Calculated properties

Calculations on Fe2Pt3Pd7 (C2/m) with EAM (force field) (remark: without LO-TO splitting) yield an ω_max(Γ) of 229 1/cm. Calculations on Be2AlGaSi2As6 (P1) with MACE-MPA-0 (machine-learned potential) (remark: without LO-TO splitting) yield an ω_max(Γ) of 497 1/cm. With GFN1-xTB (tight binding), we obtain for Sn9Si2C (P3m1) (remark: without LO-TO splitting) an ω_max(Γ) of 572 1/cm. Calculations on C₆H₂B₂Cl₂O₄ (P-1) (at 1 GPa) with HSE06+D3(BJ) (remark: without LO-TO splitting) yield an ω_max(Γ) of 3286 1/cm. Calculations on Hf₄Fe₄Cu₂Rh₂AlIn₃ (Fmm2) with PET-OMat-S (machine-learned potential) (remark: not the ground state; without LO-TO splitting) yield an ω_max(Γ) of 288 1/cm. Calculations on Ba₆AlSbAs (P-6) with PET-OMat-S (machine-learned potential) (remark: without LO-TO splitting) yield an ω_max(Γ) of 175 1/cm. Calculations on Co₄Ag₃ (I4/mmm) with SevenNet-l3i5 (machine-learned potential) (remark: without LO-TO splitting) yield an ω_max(Γ) of 255 1/cm. Calculations on Ag2LiSbSe4 (I-42m) with r2SCAN (remark: without LO-TO splitting) yield an ω_max(Γ) of 303 1/cm.